Computed values

Crystal	Symmetry	Theory	Elastic Debye temperature [K]
CaPb₄TeSe₄	I4/m, #87	PET-OMat-S (machine-learned potential)	188.7